First-principles data

crystal	symmetry	system	method	remark	mean density of states in a window of roughly ±0.2 eV centred on E_F [states/eV per atom]
α-ThSi2-type LaSi2 (100)	-	d_slab = 6.4 Å	r2SCAN+SOC	-	0.603
Mo3W2	-	(100)-oriented film, t_film ≈ 13 Å, surface ∥ parent {211}_cubic, outermost Mo → Co	GGA-PBE	-	0.846
NiSb2Sn (11-20)	R3m, No. 160	d_slab = 6.3 Å	LDA	-	0.706
rhombohedral Sb (11-20)	R-3m, No. 166	d_slab = 10.8 Å	GGA-PBE	doubtful	0.152
CuNi2Sn (010)	Ama2, No. 40	d_slab = 9.2 Å	r2SCAN+rVV10	-	0.692
IrRu (11-20)	P-6m2, No. 187	d_slab = 5.4 Å	BLYP	-	1.591
Ag3Au	-	(111)-oriented film, ~9 Å thick, outermost Au replaced by Al	GGA-PBE	doubtful	0.367
CeNi2GaAs	I4mm	-	r²SCAN	doubtful	0.990